trigonal RbGeVCl₆ in P312, no. 149 was studied in r2SCAN, where its calculated width of the largest electronic gap close to EF equals 2.059 eV and its calculated energy separation between the highest filled and lowest empty states equals 0.349 eV. Within HSE06+D3, monoclinic ordered Hf₀.₆Zr₀.₄S₀.₂Se₁.₈ in Cm, no. 8 is found to have a calculated E_gap of 1.13 eV.